Computed values

[r²SCAN+U] Fe₂O(SO₄)₂ (space group #12): shortest S–O distance = 1.46 Å, shortest Fe–O distance = 1.82 Å
[r²SCAN+rVV10] SnSe (space group #11), at 300 K: phonon frequency below which 50% of the heat is carried = 43 cm^-1, phonon frequency below which 90% of the heat is carried = 127 cm^-1